Computed values

Cl adatom on Rh(100) / transition-state theory on r2SCAN+rVV10 (remark: this method missed its lab check on barriers; the program warned about an electronic state) / hopping rate per path in the easiest direction at 25 °C: 1.6e+08 s⁻¹ / hopping rate per path in the easiest direction at 100 °C: 1.1e+09 s⁻¹ / hopping rate per path in the easiest direction at 250 °C: 9.3e+09 s⁻¹ / hopping rate per path in the easiest direction at 400 °C: 3.1e+10 s⁻¹
a single In adatom on W(211) / transition-state theory on PBEsol (remark: the same calculation in r2SCAN+rVV10 missed its lab check on barriers) / hopping rate per path in the easiest direction at 25 °C: 5.7e+07 s⁻¹ / hopping rate per path in the easiest direction at 100 °C: 4.5e+08 s⁻¹ / hopping rate per path in the easiest direction at 250 °C: 4.8e+09 s⁻¹ / hopping rate per path in the easiest direction at 400 °C: 1.8e+10 s⁻¹